Calculated properties

1. α-cristobalite SiO₂(101) slab bearing 4.9 single silanols (≡Si-OH) per square nanometer of surface, band of the Si-O stretch of OH bonded to Si (one mode per cell) at the reacting site before the step O-HfCl(OH)2* + H2O → O-Hf(OH)3* + HCl (earlier: HfCl4 binds at O-H and loses Cl as HCl, then H2O replaces the grafted group's Cl with OH, releasing HCl (twice)), 1.6 nm² per periodic cell: r2SCAN+rVV10 mean bond distance of the stretching bonds 1.615 angstrom, bond-projected interatomic force constant in Cartesian coordinates 28.3 eV/Å²
2. H-passivated Si(100)-2×1 surface made up of H–Si–Si–H dimers, band of the Mo-Cl stretch of Cl bonded to Mo (one mode per cell) at the reacting site after the step Si-H* + MoOCl4 → Si-MoOCl3* + HCl, 1.2 nm² per periodic cell: GGA-PBEsol (remark: the product may have lower forms) mean bond distance of the stretching bonds 2.273 angstrom
3. bare amorphous InGaZnO4, band of the symmetric C-H stretch of CH3 bonded to Al (the higher in wavenumber of 2 such; one mode per cell) at the reacting site before the step AlMe2* → AlMe* + Me* (earlier: AlMe3 monomer dissociates at its bond to Me), 1.2 nm² cell: r2SCAN+rVV10 (remark: one small patch, and a learned potential made the glass) mean bond distance of the stretching bonds 1.097 angstrom, bond-projected interatomic force constant in Cartesian coordinates 29.4 eV/Å²
4. hydroxylated α-Al2O3(0001), with 15.3 bridging OH per nm², band of the Hf-O stretch of O bonded to two Al and Hf (mixed with the Al-O stretch of O bonded to two Al and Hf; one mode per cell) at the reacting site after the step O-H* + HfI4 → O-HfI3* + HI, 1.4 nm² cell: r2SCAN+rVV10 (remark: the product may have lower forms) mean bond distance of the stretching bonds 1.951 angstrom, bond-projected interatomic force constant in Cartesian coordinates 16.9 eV/Å², weight of the assigned motion in the band 54 %